[r²SCAN+rVV10//rev-vdW-DF2] c-CH(SiCl)CHCHCHCH on CoSi(100) with mixed Co/Si termination (remark: the same calculation in rev-vdW-DF2 missed its lab check; the slab's lower magnetic state isn't used): formation energy relative to HCl(g), SiH4(g), CH4(g) and H2(g) = 3.57 eV
[HSE06] Ga-substituted polar orthorhombic Hf0.5Zr0.5O2 with Ga on 6.25% of cation sites and 1.56% of the O sites vacant to compensate it, stress-free, one quasi-random Hf15Zr15Ga2O63 cell, single domain, axis 1 the long one and 3 along the polarization as counted from fluorite (remark: not checked against measurements): elastic stiffness constant C11 = 309 GPa, elastic stiffness constant C22 = 395 GPa, elastic stiffness constant C33 = 402 GPa, elastic stiffness constant C23 = 131 GPa, elastic stiffness constant C13 = 90 GPa, elastic stiffness constant C12 = 119 GPa
[transition-state theory on rev-vdW-DF2//r²SCAN+rVV10] clean GaP(110), reaction Al(CH3)3(g) → Al(CH3)2* + CH3* (dissociative adsorption; Al(CH3)2 goes to the P atom and CH3 to the Ga atom) at two bonded surface atoms (bare Ga and bare P), 1.25 nm² cell (remark: r2SCAN+rVV10 missed its lab check on barriers): log_10 k(400 °C) for barrier crossing by the adsorbed reactant (k in s⁻¹) = 12.1, log_10 k(550 °C) for barrier crossing by the adsorbed reactant (k in s⁻¹) = 12.2, log_10 k(700 °C) for barrier crossing by the adsorbed reactant (k in s⁻¹) = 12.3
[HSE06] monoclinic HfO2 (P21/c), Nb on Hf's site next to a vacancy of O, on the O site with 3 Hf neighbours at a mean 2.08 Å, net spin 0 μB at charge +3 and 1 μB at charge +2 (remark: the pair isn't bound at some charges; from an extrapolated curve; such barriers missed their lab check, and real ones can be far lower): classical electron capture barrier at charge +3 from the configuration coordinate diagram = 0.68 eV
[HSE06] V_O–N complex near the a-Al2O3/bixbyite In2O3(001) interface, 4.7 Å into the bixbyite In2O3 from interface 1 (remark: one site in one model; this method missed its lab check): 14N isotropic hyperfine interaction at the main spin-bearing atom, charge state +2 = 28.1 MHz
[r²SCAN+rVV10] H-covered Pt(111) at a coverage of 22.5 H atoms/nm², starting from the clean surface, 0.80 nm² cell (remark: a rebuilt layer, which a real surface needn't reach; from a provisional projection; r2SCAN+rVV10's magnetism here may be an artefact): avg. ICOHP(Pt–Pt) of intact backbonds before modification (lifted surface Pt bound to 6 added H) = -1.17 eV, ICOHP_avg of the unbroken back bonds to Pt following modification (raised surface Pt bearing 6 added H) = -0.67 eV
[PBEsol] non-polar orthorhombic (Pbcn) HfO2 with Al on 6.25% of the cation sites and Ta on 6.25% of the cation sites, stress-free, one quasi-random Hf28Al2Ta2O64 cell (remark: not checked against measurements): energy relative to the polar orthorhombic Pca2_1 phase = 25.3 meV per formula unit
[rev-vdW-DF2] reaction of adsorbed MoOF4 with adsorbed BH2 to form adsorbed MoOF3 and BH2F on Mo(110) (remark: this method missed its lab check): activation barrier with respect to the separately adsorbed reactants = 0.91 eV
[r²SCAN on r²SCAN+rVV10 geometries] clean Rh(111) surface, O atom (bonded to H and C) of intact adsorbed HCOOH, coverage 1.01 per nm² (remark: at best metastable, as a reacted form is lower): ground-state QTAIM charge of O = -1.21 e, final-state Bader charge of O, including the core-hole charge = -0.79 e, number of electrons gained by the adsorbate on core-hole formation from Bader analysis, which overestimates the charge transfer = 0.63
[r²SCAN+rVV10] wurtzite AlN with Zn on 16.7% of the cation sites and Zr on 16.7% of the cation sites, (0001) film at -3% biaxial strain, one quasi-random Al32Zn8Zr8N48 cell (remark: this method missed its lab check): thickness-mode electromechanical coupling coefficient kt² = 4.9 %
[r²SCAN-D4//ωB97X-D3(BJ)] the gas-phase dissociative ionization e⁻ + GeH3(SiH3) → GeH3⁺ + SiH3 + 2 e⁻ (remark: not checked against measurements): thermochemical threshold E_th(0 K) = 11.08 eV
[RPBE//rev-vdW-DF2] reaction Ru(dmpd)2(g) + 14 (CH3)2NNH2(g) → Ru(s) + 14 CH3NCH2(g) + 14 HCN(g) + 25 H2(g), dmpd: 2,4-dimethylpentadienyl (remark: this method missed its lab check, putting depositions too far uphill): electronic energy change of the reaction, ΔE = 20.26 eV, Gibbs free energy change at 200 °C for gaseous reactants and products each at 1 bar = -13.23 eV, Gibbs free energy change at 300 °C for gaseous reactants and products each at 1 bar = -18.72 eV, Gibbs free energy change at 400 °C for gaseous reactants and products each at 1 bar = -24.29 eV
[scalar-relativistic LDA] isolated neutral H–Ir diatomic system, lowest electronic state found, spin-unrestricted (remark: unlike r2SCAN's): 2M_S at R = 0.6 Å = 2, 2M_S at R = 0.7 Å = 2, 2M_S at R = 0.8 Å = 2
[dielectric-dependent range-separated hybrid r²SCAN] substitutional Se on the Ga site in freestanding GaSe monolayer: most stable charge state for E_F at midgap = -1 e, maximum stable charge state = 1 e, lowest accessible stable charge state q = -2 e
[r²SCAN + transition-state theory] interstitial H in amorphous Ga-Zn-O with an Ga/Zn atomic ratio of 1/5, mean over samples (remark: a learned potential made the glass; the activation energy is too high, to judge by measurements): log10 of the defect diffusion coefficient in cm²/s at 100 °C, with the Fermi level at the CBM and trapping at charge -1 = -17.0, log10 of the defect diffusion coefficient in cm²/s at 200 °C, with the Fermi level at the CBM and trapping at charge -1 = -13.6, log10 of the defect diffusion coefficient in cm²/s at 300 °C, with the Fermi level at the CBM and trapping at charge -1 = -11.5, log10 of the defect diffusion coefficient in cm²/s at 400 °C, with the Fermi level at the CBM and trapping at charge -1 = -10.0
[r²SCAN+rVV10] a free-standing (110) film of 4 cation layers cut from rutile (P42/mnm) TiO2, at -2% biaxial strain, bare (remark: this method missed its lab check): deviation of the cation interplanar spacing d_1,2 from its bulk value (planes indexed from the surface, averaged over the two film surfaces) = 0.3 %, deviation of the cation interplanar spacing d_2,3 from its bulk value (planes indexed from the surface, averaged over the two film surfaces) = 4.8 %
[PBEsol] bcc Mo(001) / Ru-terminated CsCl-type RuAl(001) junction, listed from the bottom up, strained by up to 2.8%, close-packed rows parallel (remark: the same calculation in r2SCAN missed its lab check; an idealized interface): work of adhesion between bottom Mo and top RuAl = 7.53 J/m2
[rev-vdW-DF2//r²SCAN+rVV10] OH adsorbed on α-cristobalite SiO2(101) with 2.4 OSiMe3 and 2.4 OH per nm², coverage 0.61 per nm², intact (remark: not checked against measurements; one of several forms of this termination; at best metastable, as a reacted form is lower in r2SCAN+rVV10): electronic adsorption energy ΔE_ads, exothermic negative = -0.67 eV
[scalar-relativistic r²SCAN] an isolated pair of neutral Ar and Hg atoms, lowest electronic state found, spin-unrestricted: spin-squared expectation value ⟨S²⟩ at 2.2 Å = 0.00, spin-squared expectation value ⟨S²⟩ at 2.4 Å = 0.00, spin-squared expectation value ⟨S²⟩ at 2.6 Å = 0.00, spin-squared expectation value ⟨S²⟩ at 2.8 Å = 0.00, spin-squared expectation value ⟨S²⟩ at 3 Å = 0.00, spin-squared expectation value ⟨S²⟩ at 3.25 Å = 0.00
[RPBE ΔSCF on r²SCAN+rVV10 geometries] bare (100) face of TiN, Cl atom (bonded to Ti of the surface) of reacted Si(nPr)Cl3 (split into C3H7Cl2Si (on Ti) and Cl (on Ti)), coverage 0.86 per nm² (remark: not checked against measurements; other products may be lower): core-level Cl 2p3/2 binding-energy shift (relative to Cl bonded to Si in gaseous Si(nPr)Cl3, after adding the adsorbate-free surface's work function) = -5.35 eV
[BEEF-vdW on rescaled rev-vdW-DF2 geometries] N in place of one Ni atom 1.7 Å below the Ni/Si-terminated NiSi(111) surface, axes b < a < c, N relaxes off the site (remark: the same calculation in rev-vdW-DF2 missed its lab check on pure metals): E_sub (N from NH3(g) − 3/2 H2(g), Ni to FM bulk Ni) = 1.40 eV, energy of segregation from the corresponding site 4.0 Å deep to this site (negative if favorable) = -1.21 eV
[ωB97M-V/SMD//B3LYP-D4 with no outer waters] aqueous conversion of [Ru(C2H5O7P2)(H2O)4] (octahedral, doublet, ligand bound by 2 phosphoryl O, protonated at alcohol O and phosphoryl O) to [Ru(C2H6O7P2)(OH)(H2O)3] (octahedral, doublet, ligand bound by 2 phosphoryl O, protonated at alcohol O and phosphoryl O ×2), balanced by liquid water; ligand, in any protonation state: 1-hydroxyethane-1,1-diphosphonate (remark: not checked against measurements): standard Gibbs energy change at 25 °C = 2.8 kJ/mol
[HSE06//r²SCAN+rVV10] rearranged surface-fluorinated m-ZrO2(-111) slab bearing F, with HF adsorbed at an areal density of 3.0 nm⁻², 1.33 nm² cell (remark: a rebuilt layer, which a real surface needn't reach): E_v of the slab's upper half relative to E_vac = -10.25 eV, CBM of the slab's upper half vs. vacuum = -3.98 eV
[r2SCAN] non-crystalline In–Ga–Zn oxide with [In]:[Ga]:[Zn] = 5:1:6, In atom (bonded to 5 O and 1 H; to 5 O without the defect; 1.96 Å from the defect) at interstitial H (charge -1; as H on metal; nearest metals Zn at 1.7 Å, In at 2.0 Å, In at 2.8 Å, In at 3.0 Å and Zn at 3.1 Å) (remark: such values missed their lab check, which had only other elements; a learned potential made the glass; usually not the lowest form at this charge): quadrupole coupling constant C_Q of ¹¹⁵In = 192 MHz, quadrupolar asymmetry = 0.60
[r2SCAN] interfacial Mn in the Rh(111)/Ta-TaN(0001) coincidence interface (Ta-terminated TaN, WC structure type), one solute atom per 1.00 nm², matched at 16:13 surface cells, rotated by 13.9°, TaN strained by 1.5% and 1.5% (remark: not checked against measurements; an idealized interface, with no sites tried inside the TaN): ΔE_seg for the most stable segregation site, bulk Rh substitutional reference (negative = attractive) = -0.03 eV
[r²SCAN+rVV10 with PBEsol's Born charges and ε∞] perovskite compound SrTiO3, (110) film at +0.5% biaxial strain, space group P1, pseudocubic axes a ≤ b, single domain at 0 K and fixed strain (remark: this method missed its lab check; a very soft mode makes the permittivity uncertain normal to the film; functionals disagree over twofold along one direction; functionals disagree on how polar it is; the cell is polar, so this may be a frozen ferroelectric's response; its symmetry isn't settled; omits the quantum motion that keeps real SrTiO3 non-polar): isotropic average of the static dielectric tensor = 481, out-of-plane static dielectric constant = 520, zero-frequency relative permittivity along a = 640, b-axis static dielectric constant = 620, total (ionic + electronic) dielectric constant in the c direction = 182
[r2SCAN] AlNi (No. 221), in shear on (110) along [001], other stresses relaxed: Ni-Al bond length (most elongated bond of this type) under a shear strain of 17.5% = 2.743 Å
[r2SCAN] Ge dangling bond (backed by two Si and one Ge) with added H near the interface of SiO2 on relaxed Si0.5Ge0.5(001), 0.9 Å into the Si0.5Ge0.5 from interface 1 (remark: one site in one model; shallow levels aren't counted; a lower structure may be missing): lowest-energy charge state over the entire Si0.5Ge0.5 bandgap = 0.00 e
[harmonic transition-state theory on r²SCAN+rVV10//rev-vdW-DF2] SiCl3I(ads) → SiCl2I(ads) + Cl(ads) on TiSi(210) (Si termination, b < c < a setting) (remark: the same calculation in rev-vdW-DF2 missed its lab check on barriers; DFT didn't follow the whole path): log10(k_f/s⁻¹) at 200 °C = 9.0, log10(k_f/s⁻¹) at 300 °C = 9.6, log10(k_f/s⁻¹) at 400 °C = 10.0, log10 of the reverse rate constant in s⁻¹ at 300 °C, per site at unit coverages = -5.2, log10 of the reaction probability per incident gas molecule at 300 °C = -0.4
[r²SCAN-D4//ωB97X-D3(BJ)] the gas-phase dissociation GeMeF2 → GeF2 + CH3 (remark: not checked against measurements): D_0 = 1.02 eV
[r²SCAN+rVV10] H-covered 4H-SiC(0001) with bilayer steps, apart from the reacting sites, reaction SiH2Cl2(g) → SiHCl2* + H* (dissociative adsorption) at two neighbouring atoms of a step's edge (bare C and bare C), 2.62 nm² cell: TS distance between the Si and C atoms that become bonded = 4.11 Å, TS distance between the H and C atoms that become bonded = 1.57 Å, TS bond length of the Si–H bond that is cleaved = 1.64 Å, lower-bound estimate of the transition structure's imaginary frequency = 1051 cm-1
[ωB97X-D3(BJ)] gaseous La(CF3)2⁻, triplet, rearranged, anion of: bis(trifluoromethyl)lanthanum: ZPE = 0.555 eV